Computed values

formula	space group	case	theory	result
HfSn2	#63	under +4.5% shear between [001] and [010]	WC	DOS near E_F (about ±0.2 eV) 0.387 states/eV per atom
BaRuSbO6	#149	-	GGA-PBEsol	formation energy from the elements -1.7 eV/atom
MgAg2SnS4	#121	-	PET-OMAD-S (machine-learned potential)	lowest zone-centre optic mode frequency (negative when imaginary) 46.95 cm^-1
W6CoPtNi4	#38	-	r²SCAN+SOC	DOS near E_F (about ±0.4 eV) 0.746 states/eV per atom
IrCu6	#166	-	MACE-MPA-0 (machine-learned potential)	lowest zone-centre optic mode frequency (negative when imaginary) 80.15 cm^-1
Fe6Co	#166	-	HSE	magnetic moment 2.6 μB/atom
FePdS2	P-6m2	-	r²SCAN	bulk elastic modulus 95 GPa
Al6N2P3As	#8	-	r²SCAN	V/N 17 Å³/atom